monoclinic C₂₆H₁₀F₄S₄ [P2₁/c], at 0.5 GPa
functional: rVV10
remark: without LO-TO splitting
highest zone-center phonon: 3155 cm-1

rhombohedral Be₃Se₃Te₄Zn₄ [R3m]
functional: DFT (PBEsol)
volume: 23.0 Å³/atom

monoclinic barium arsenide BaAs₃ [C2/m], +2% uniaxial strain along [001]
functional: DFT (PBEsol)
density of states within about 0.2 eV of the Fermi level: 0.131 states/eV per atom
energy relative to the unstrained cell: 1.672 meV/atom
uniaxial stress, positive in tension: 0.992 GPa

trigonal S₇SeSnZn₇ [P3m1]
functional: B3PW91
onset of strong absorption (10 per μm): 3.511 eV
reflectance at 589 nm: 17.86 %
refractive index at 589 nm: 2.421
extinction coefficient at 589 nm: 0.294
refractive index at 193 nm: 2.766
extinction coefficient at 193 nm: 1.267

tetragonal intermetallic CoNi₂Zn [P4/mmm]
functional: DFT (PBEsol)
magnetic moment: 0.60 μB/atom

Mg2Sc2Ti [I4/mmm]
functional: DFT (r2SCAN)
volume: 22.1 Å³/atom

orthorhombic intermetallic Fe₄Co₄PtNi [Amm2]
functional: WC
magnetic moment: 1.72 μB/atom

tetragonal intermetallic LiNbIrAl [P4/nmm]
functional: RPA@r2SCAN
energy relative to the F-43m order: 435.2 meV/atom

Sc2AsSb [R-3m], -0.75% biaxial strain in the (10-10) plane
functional: DFT (r2SCAN)
volume: 22.7 Å³/atom

rhombohedral nickel zirconium oxide NiZrO₃ [R3̄]
functional: DFT (PBEsol)
largest spin moment on one atom: 1.542 μB

AuAlS2 [P42/m]
functional: PBEsol+D3(BJ)
remark: doubtful: it includes the strain energy of another functional's geometry
formation energy: -0.57 eV/atom

trigonal niobium molybdenum oxide Nb₂MoO₆ [P3̄1c]
functional: DFT (r2SCAN)
formation energy: -2.54 eV/atom

tetragonal Al₂FeIr₂MnNb₂ [P4̄m2], +1.5% biaxial strain in the (001) plane, other dimensions held
functional: HISS
remark: doubtful: the cells may be in different spin or electronic states, so their differences needn't come from the stated change
largest spin moment on one atom: 2.842 μB

monoclinic B₂Cs₄LiNaP₄ [Cm]
functional: DFT (PBEsol)
hole mass (harmonic mean over directions): 1.273 m_e
median energy of the optical transitions: 4.040 eV

rhombohedral barium aluminum zirconium oxide BaAl₂ZrO₆ [R32], at 12 GPa
functional: DFT (PBEsol)
electron effective mass: 1.46 m_e

monoclinic Ge₃Mg₂O₆Zn [Pm], on the lattice of Mg2Sn3ZnO6
functional: rev-vdW-DF2
median energy of the optical transitions: 5.242 eV